Computed values

When HfTiSnS6 (hafnium titanium tin sulfide) in #146 is calculated with PET-OMat-S+D3(BJ) (machine-learned potential), the bulk modulus B_0 is 43 GPa.